Computed values

Formula, Symmetry, System, Functional, Remark, Result
TaN, P-62m, V migration by the interstitial mechanism, r2SCAN, not checked against measurements; may not be converged with the cell's size, "solution energy at the highest saddle point, relative to bulk V 9.10 eV"
moly disilicide (MoSi2), I4/mmm, interstitial Ga (Ga_i) diffusion, PBEsol on r2SCAN geometries, not checked against measurements; may not be converged with the cell's size, "solution energy at the highest saddle point, relative to bulk Ga 5.89 eV"